Calculated properties

Calculations on selenium [Cmme, orthorhombic] (at a pressure of 1.5 GPa) with rVV10 yield a calculated VBM–CBM gap of 0.0 eV. In the lab, Se (hexagonal, P3121) at ambient pressure shows a band gap of 1.74 eV (300 K).
With MS2, we obtain for Hf2N2O [C2/m] a calculated VBM–CBM gap of 2.2 eV.
With HSE06, we obtain for Y₃LuC₃ [Cc, monoclinic] (lattice parameters set to LuSc₃C₃ values) a calculated VBM–CBM gap of 0.3 eV.
Calculations on NiPbBr₆ [R3̄, rhombohedral] with PBEsol yield a calculated VBM–CBM gap of 0.0 eV.
Calculations on NiCuAl₂ [Cmme, orthorhombic] with HSEsol+SOC yield a calculated VBM–CBM gap of 0.0 eV.
Calculations on GaSnBi [I4mm, tetragonal] ((100)-plane biaxial strain: -0.5%) with HSE06 yield a calculated VBM–CBM gap of 0.0 eV.
Calculations on CrCo₂Zn₃ [Cmmm, orthorhombic] with PBEsol+DMFT yield a calculated VBM–CBM gap of 0.0 eV.
With PBEsol, we obtain for CdY₂Cu₂ [P4/mbm, tetragonal] (lattice parameters set to MgY₂Cu₂ values) a calculated VBM–CBM gap of 0.0 eV.
With evGW0@r2SCAN, we obtain for ZrSiS₄ [I4₁/amd, tetragonal] (at a pressure of 4 GPa) a calculated VBM–CBM gap of 2.8 eV.
With SCAN, we obtain for HfZrTi2Nb4Ge4 [Amm2] (at 8 GPa) a calculated VBM–CBM gap of 0.0 eV.
With HSEsol, we obtain for CsAcSe2 [P63/mmc] (on the lattice of CsAcTe2) a calculated VBM–CBM gap of 3.0 eV.
With LDA, we obtain for cobalt(II) telluride [P4/nmm, tetragonal] a calculated VBM–CBM gap of 0.0 eV.
Calculations on Cd₄Ag₄Bi₃Sb [I4mm, tetragonal] (lattice parameters set to Mg₄Ag₄Bi₃Sb values) with PBEsol yield a calculated VBM–CBM gap of 0.0 eV.
Calculations on GaNbF₈ [Cmmm, orthorhombic] with GW (G₀W₀@PBEsol) yield a calculated VBM–CBM gap of 7.8 eV.
With HSE06, we obtain for beta-BiFeO3 [Pnma] (at 6 GPa) (remark: not the ground state) a calculated VBM–CBM gap of 2.0 eV.
Calculations on Ru₄CoIr₇ [C2, monoclinic] with LDA yield a calculated VBM–CBM gap of 0.0 eV.
Calculations on Ba₂RuCdO₆ [Fm3̄m, cubic] (lattice parameters set to Ba₂RuZnO₆ values) with HSE06 yield a calculated VBM–CBM gap of 0.0 eV.
With LAK, we obtain for AgYIn2I6 [R3] a calculated VBM–CBM gap of 2.1 eV.
With LAK, we obtain for MgPt₂Al [P4/mmm, tetragonal] (under uniaxial strain of +1% in the [001] direction) a calculated VBM–CBM gap of 0.0 eV.
Calculations on KRuO₃ [P2₁/c, monoclinic] ((001)-plane biaxial strain: +0.5%) with PBEsol+DMFT yield a calculated VBM–CBM gap of 0.0 eV.
With PBEsol+SOC, we obtain for CoAu₃ [I4/mmm, tetragonal] (remark: not the ground state) a calculated VBM–CBM gap of 0.0 eV.
With HSE06, we obtain for ScRhIn5 [P4/mmm] (+1% uniaxial strain along [100]) a calculated VBM–CBM gap of 0.0 eV.
Calculations on Cu₄Ag₂PdIn₃Sn₂ [Pm, monoclinic] (under uniaxial strain of +1% in the [001] direction) with HSE12s yield a calculated VBM–CBM gap of 0.0 eV.
Calculations on potassium hexafluoroplatinate(IV) [P3̄m1, trigonal] with LDA yield a calculated VBM–CBM gap of 2.7 eV.
Calculations on HgInTeI [P3m1, trigonal] ((0001)-plane biaxial strain: +1.6%) with DD-RSH-CAM yield a calculated VBM–CBM gap of 1.4 eV.
With PBEsol+DMFT, we obtain for SmFeSi [P4/nmm, tetragonal] (remark: 4f levels left out) a calculated VBM–CBM gap of 0.0 eV.
With DD-r2SCANH, we obtain for cesium sodium scandium chloride double perovskite [Fm3̄m, cubic] ((001) biaxial strain, ε∥ = +2%, ε⊥ = 0) a calculated VBM–CBM gap of 7.8 eV.
Calculations on BaSrTa₂O₆ [P4/mmm, tetragonal] with HSE06 yield a calculated VBM–CBM gap of 0.0 eV.
Calculations on LiMgLa2Ir2Si4 [C222] with HSE06 yield a calculated VBM–CBM gap of 0.0 eV.
With r2SCAN, we obtain for InSb₅Te₉ [P3m1, trigonal] (remark: doubtful: the gap is so narrow that the bands may be crossed or inverted) a calculated VBM–CBM gap of 0.1 eV.
Calculations on sodium octafluorotantalate [C2/c, monoclinic] with HSE06 yield a calculated VBM–CBM gap of 6.7 eV.
Calculations on Mn₂CoPd₃ [Cmmm, orthorhombic] (lattice parameters set to Mn₂CoNi₃ values) with optB88-vdW yield a calculated VBM–CBM gap of 0.0 eV.